DFT results

With HSE06 on r2SCAN geometries, we obtain for an O atom (bonded to 2 In and 1 Ga at 1.82 to 2.22 Å) in a-InGaO (In:Ga = 2:1) (sample 4, generated by quenching, no defect introduced) (remark: such values missed their lab check; a learned potential made the glass; the sign means little, as η is near 1) a ¹⁷O quadrupolar coupling constant C_Q of -6.26 MHz.
Calculations on an O atom (bonded to 3 In and 1 Zn; 3.60 Å from the defect) at an O vacancy (charge 0; the missing O was bonded to 3 In; nearest metals In at 2.0 Å, In at 2.3 Å, In at 2.6 Å, Zn at 3.2 Å and Zn at 3.3 Å) in a-InZnO (In:Zn = 1:1) with LAK on r2SCAN geometries (remark: such values missed their lab check; a learned potential made the glass; it may ionize in a larger cell) yield a ¹⁷O quadrupolar coupling constant C_Q of 2.69 MHz.